{"compound": "ZnKP", "space_group": "P-6m2, No. 187", "method": "r2SCAN+rVV10", "calculated minimum direct band gap [eV]": 1.34}
{"compound": "ScAc2K3S6", "space_group": "C2/m, No. 12", "method": "HSE06 hybrid DFT", "calculated minimum direct band gap [eV]": 3.61, "calculated SOC-corrected band gap [eV]": 3.36, "calculated spin-orbit-corrected direct band-gap energy [eV]": 3.53}
{"compound": "Ag3ClF3", "space_group": "P-1, No. 2", "method": "HSE06 hybrid DFT", "calculated minimum direct band gap [eV]": 1.24}
{"compound": "YPSe2S2", "space_group": "P-1", "method": "HSE06 hybrid DFT", "calculated minimum direct band gap [eV]": 2.40, "calculated SOC-corrected band gap [eV]": 2.28}
{"compound": "MnCuTeO6", "space_group": "P42nm, No. 102", "method": "HSE06 hybrid DFT", "calculated minimum direct band gap [eV]": 1.31}
{"compound": "BaFe2(P2O7)2", "space_group": "P-1", "method": "HSE06 hybrid DFT", "calculated minimum direct band gap [eV]": 4.16}
{"compound": "MnCa2NaBr8", "space_group": "P2/m, No. 10", "method": "HSE06 hybrid DFT", "calculated minimum direct band gap [eV]": 1.24}
{"compound": "Cs2Dy2HfS6", "space_group": "C2/m", "method": "HSE06 hybrid DFT", "remark": "4f levels left out", "calculated minimum direct band gap [eV]": 3.24, "calculated SOC-corrected band gap [eV]": 2.84, "calculated spin-orbit-corrected direct band-gap energy [eV]": 3.22}
{"compound": "KBiS2O8", "space_group": "R32, No. 155", "method": "HSE06 hybrid DFT", "calculated minimum direct band gap [eV]": 5.92, "calculated SOC-corrected band gap [eV]": 4.56, "calculated spin-orbit-corrected direct band-gap energy [eV]": 4.67}
{"compound": "Ac2GeBr2", "space_group": "R-3m", "method": "HSE06 hybrid DFT", "calculated minimum direct band gap [eV]": 0.96, "calculated SOC-corrected band gap [eV]": 0.86, "calculated spin-orbit-corrected direct band-gap energy [eV]": 0.90}
{"compound": "Tl3BS4", "space_group": "C2", "method": "HSE06 hybrid DFT", "calculated minimum direct band gap [eV]": 2.28, "calculated SOC-corrected band gap [eV]": 1.78, "calculated spin-orbit-corrected direct band-gap energy [eV]": 1.97}
{"compound": "HgAsP", "space_group": "R3m", "method": "GW (G₀W₀@r2SCAN)", "calculated minimum direct band gap [eV]": 1.82, "Z(VBM)": 0.76, "QP renormalization factor Z_CBM": 0.78, "calculated SOC-corrected band gap [eV]": 0.92, "calculated spin-orbit-corrected direct band-gap energy [eV]": 1.75}
{"compound": "MoPaCsO6", "space_group": "Imma, No. 74", "method": "HSE06 hybrid DFT", "calculated minimum direct band gap [eV]": 2.67, "calculated SOC-corrected band gap [eV]": 2.51, "calculated spin-orbit-corrected direct band-gap energy [eV]": 2.51}
{"compound": "C8H18Si2", "space_group": "P21/c", "method": "HSE06 hybrid DFT", "calculated minimum direct band gap [eV]": 6.28, "calculated SOC-corrected band gap [eV]": 6.28}
{"compound": "Pu3NaK2O12", "space_group": "R-3m, No. 166", "method": "HSE06 hybrid DFT", "calculated minimum direct band gap [eV]": 2.53}
{"compound": "TiCoK2S4", "space_group": "Fddd, No. 70", "method": "HSE06 hybrid DFT", "calculated minimum direct band gap [eV]": 2.73}